{"formula": "2H-gallium(II) sulfide", "case": "(0001)-oriented surface", "xc": "r2SCAN+rVV10", "surface energy [J/m2]": 0.13}
{"formula": "W2TiO6", "sg": "P42/mnm", "case": "(110)-oriented surface", "xc": "r²SCAN", "surface energy [J/m2]": 1.15}
{"formula": "VW", "sg": "Fd-3m", "case": "(211) surface", "xc": "r²SCAN", "surface energy [J/m2]": 3.45}
{"formula": "Sc8Pb2N7", "sg": "P63/mmc", "case": "(0001)-oriented surface", "xc": "r2SCAN+rVV10", "surface energy [J/m2]": 0.28}
{"formula": "TiCs2Te3", "sg": "Cmcm", "case": "(021)-oriented surface", "xc": "r2SCAN+rVV10", "surface energy [J/m2]": 0.30}
{"formula": "CdPbI4", "sg": "Pnma", "case": "(101)-oriented surface", "xc": "r2SCAN+rVV10", "surface energy [J/m2]": 0.20}
{"formula": "RhPt2O6", "sg": "P42/mnm", "case": "(113)-oriented surface", "xc": "r²SCAN", "surface energy [J/m2]": 2.18}
{"formula": "cobalt monoboride", "sg": "Pnma", "case": "(211)-oriented surface, no spin", "xc": "r²SCAN", "surface energy [J/m2]": 2.78}
{"formula": "Sn4CuPt2", "sg": "R-3m", "case": "(0001)-oriented surface", "xc": "r²SCAN", "surface energy [J/m2]": 0.74}
{"formula": "LiLa4Ni", "sg": "F-43m", "case": "(211) surface, no spin", "xc": "r²SCAN", "remark": "perhaps lowered by a distortion", "surface energy [J/m2]": 0.82}
{"formula": "Ti3N", "sg": "P63/mmc", "case": "(10-13)-oriented surface", "xc": "r²SCAN", "surface energy [J/m2]": 2.18}
{"formula": "Ni2YbAs2", "sg": "P4/nmm", "case": "(112)-oriented surface, no spin", "xc": "r²SCAN", "surface energy [J/m2]": 0.95}
{"formula": "BiPdO4", "sg": "Cmmm", "case": "(310) surface", "xc": "r²SCAN", "surface energy [J/m2]": 0.94}
{"formula": "Ni6AcLa2B6C3", "sg": "Fmmm", "case": "(201)-oriented surface, no spin", "xc": "r²SCAN", "surface energy [J/m2]": 1.42}
{"formula": "Zr6In2C", "sg": "Fm-3m", "case": "(301) surface", "xc": "r²SCAN", "surface energy [J/m2]": 1.76}
{"formula": "Ga4ScY", "sg": "Imm2", "case": "(103)-oriented surface", "xc": "r²SCAN", "surface energy [J/m2]": 1.06}
{"formula": "WNbO4", "sg": "Pbcn", "case": "(100)-oriented surface", "xc": "r²SCAN", "surface energy [J/m2]": 1.59}
{"formula": "ScAuO2", "sg": "P63/mmc", "case": "(21-30)-oriented surface", "xc": "r²SCAN", "surface energy [J/m2]": 1.05}
{"formula": "ScH2Cl", "sg": "P-3m1", "case": "(0001) surface", "xc": "r²SCAN", "surface energy [J/m2]": 0.02}
{"formula": "calcium ferrate(IV)", "sg": "P21/c", "case": "(100)-oriented surface", "xc": "r²SCAN", "surface energy [J/m2]": 1.05}
{"formula": "chalcopyrite silver aluminium sulfide", "case": "(102)-oriented surface", "xc": "r2SCAN+rVV10", "surface energy [J/m2]": 0.75}
{"formula": "Si2BP", "sg": "I-42d", "case": "(101) surface", "xc": "r²SCAN", "surface energy [J/m2]": 1.82}
{"formula": "Bi4Cu8O4S7", "sg": "I4/mmm", "case": "(001) surface", "xc": "r2SCAN+rVV10", "surface energy [J/m2]": 0.22}
{"formula": "In2CdGeN4", "sg": "I-42m", "case": "(103)-oriented surface", "xc": "r²SCAN", "surface energy [J/m2]": 1.56}
{"formula": "Tl2Pt2O7", "sg": "Fd-3m", "case": "(111) surface", "xc": "r²SCAN", "remark": "may be polar", "surface energy [J/m2]": 1.56}
{"formula": "AlMgSbSe", "sg": "R3m", "case": "(01-18)-oriented surface", "xc": "r2SCAN+rVV10", "surface energy [J/m2]": 0.66}
{"formula": "ordered SnTe0.5Se0.5", "sg": "P21/c", "case": "(100)-oriented surface", "xc": "r2SCAN+rVV10", "surface energy [J/m2]": 0.25}
{"formula": "Sc3InAs4O16", "sg": "P-4m2", "case": "(210)-oriented surface", "xc": "r²SCAN", "surface energy [J/m2]": 0.89}
{"formula": "Ag16Ba2Li", "sg": "R3m", "case": "(12-32)-oriented surface", "xc": "r²SCAN", "surface energy [J/m2]": 0.79}
{"formula": "indium(I) iodide", "sg": "Cmcm", "case": "(201)-oriented surface", "xc": "r2SCAN+rVV10", "surface energy [J/m2]": 0.25}
{"formula": "dichromium boride", "sg": "Fddd", "case": "(100)-oriented surface", "xc": "r²SCAN", "surface energy [J/m2]": 3.30}
{"formula": "Pb3Ca2Sr3", "sg": "P63/mcm", "case": "(0001)-oriented surface", "xc": "r²SCAN", "surface energy [J/m2]": 0.50}